BaAgIn6 (P4/mmm, no. 123), platinum at the silver position (Pt_Ag), substitution level 1/4 | hybrid DFT (HSE06) (remark: doubtful) | substitution energy -1.41 eV
SrAcFeO4 (I4mm, no. 107), tin at the iron position (Sn_Fe), substitution level 1/5 | DFT (r2SCAN) | substitution energy 0.36 eV
Mo5Si3 (C2/c, no. 15), copper at the silicon position (Cu_Si) (next to 8 Mo and 2 Si), substitution level 1/12 | DFT-PBEsol | substitution energy 1.20 eV
SrLaNiO4 (Cmcm, no. 63), titanium at the lanthanum position (Ti_La), substitution level 1/4 | hybrid DFT (HSE06) (remark: doubtful) | substitution energy -2.53 eV
Sc4GaAl3N8 (Cm), Y substituting for Sc (site 4 of 4), 1 in 8 | DFT (r2SCAN) | substitution energy 0.87 eV
La5CuBi3 (P63/mcm), Pd substituting for Cu, 1 in 4 | DFT-PBEsol | substitution energy -1.30 eV
ZrSnS3Se (P3m1, no. 156), aluminum at the tin position (Al_Sn) (site 1 of 2), substitution level 1/6 | optB88-vdW (remark: doubtful: it includes the strain energy of another functional's geometry) | substitution energy -1.03 eV
spinel ZnGa2O4 (Fd-3m, no. 227), scandium at the gallium position (Sc_Ga), substitution level 1/8 | rev-vdW-DF2 (remark: doubtful: it includes the strain energy of another functional's geometry) | substitution energy -4.03 eV
Ag2CdGeS4 (Pna21, no. 33), tin at the germanium position (Sn_Ge), substitution level 1/4 | r²SCAN+rVV10 | substitution energy -0.04 eV
MgYGe (I4/mmm, no. 139), aluminum at the germanium position (Al_Ge), substitution level 1/10 | hybrid DFT (HSE06) | substitution energy 1.57 eV
KNaCdSnS4 (I-4, no. 82), gallium at the cadmium position (Ga_Cd), substitution level 1/4 | MACE-MPA-0 (machine-learned potential) | substitution energy 0.00 eV
GaAl4BN6 (P3, no. 143), oxygen at the nitrogen position (O_N) (site 1 of 4), substitution level 1/18 | hybrid DFT (HSE06) (remark: doubtful: it includes the strain energy of another functional's geometry) | substitution energy -0.10 eV